We ran r²SCAN+rVV10 with HSE06 band edges on Fm-3m LiF(100) on P63/mmc MoS2(0001), fit 2 and found that its band offset VBM(film) − VBM(substrate) is -3.78 eV and its band offset CBM(film) − CBM(substrate) is 6.62 eV.

When TiO2(112) [I41/amd] on tetragonal BaO2(001) is calculated with r²SCAN+rVV10 with HSE06 band edges, the band offset VBM(film) − VBM(substrate) is -2.42 eV and the band offset CBM(film) − CBM(substrate) is -2.69 eV.